First-principles data

At the r²SCAN level, HfLaZn2 (space group P4/mmm) shows a modulus of the hafnium nuclear quadrupole coupling e²Qq/h of 1547 MHz, a highest NQR transition frequency for Hf of 331 MHz, a V_zz(Zn) of -0.14 ×10²¹ V/m², an asymmetry parameter η of the Zn EFG tensor of 0.00, a modulus of the zinc nuclear quadrupole coupling e²Qq/h of 0.402 MHz and a highest NQR transition frequency for Zn of 0.121 MHz.
At the r2SCAN+U level, BiFeO6Sb (space group P312) shows a modulus of the oxygen nuclear quadrupole coupling e²Qq/h of 6.27 MHz and a highest NQR transition frequency for O of 1.77 MHz.
According to r²SCAN, La2CoGe (space group P21/m) has a modulus of the germanium nuclear quadrupole coupling e²Qq/h of 8.43 MHz and a highest NQR transition frequency for Ge of 1.40 MHz.
At the r2SCAN+rVV10 level, AmCl6CuRb2 (space group C2/m) shows a modulus of the copper nuclear quadrupole coupling e²Qq/h of 20.7 MHz and a highest NQR transition frequency for Cu of 10.4 MHz.
At the r²SCAN level, Zr2AlSi2 (space group C2/c) shows a modulus of the aluminum nuclear quadrupole coupling e²Qq/h of 2.45 MHz, a highest NQR transition frequency for Al of 0.733 MHz, a V_zz(Si) of 3.00 ×10²¹ V/m² and an asymmetry parameter η of the Si EFG tensor of 0.80.
At the r2SCAN+rVV10 level, CsKTiSeS2 (space group C2/m) shows a modulus of the potassium nuclear quadrupole coupling e²Qq/h of 1.56 MHz, a highest NQR transition frequency for K of 0.817 MHz, a V_zz(Ti) of 4.73 ×10²¹ V/m², an asymmetry parameter η of the Ti EFG tensor of 0.42, a modulus of the titanium nuclear quadrupole coupling e²Qq/h of 28.2 MHz and a highest NQR transition frequency for Ti of 5.94 MHz.
At the r²SCAN level, Ca2Pt4ZnAl3 (space group P-4m2) shows a modulus of the zinc nuclear quadrupole coupling e²Qq/h of 2.98 MHz and a highest NQR transition frequency for Zn of 0.895 MHz.
According to r²SCAN, Au6CuGa (space group I4/mmm) has a modulus of the gallium nuclear quadrupole coupling e²Qq/h of 2.88 MHz and a highest NQR transition frequency for Ga of 1.44 MHz.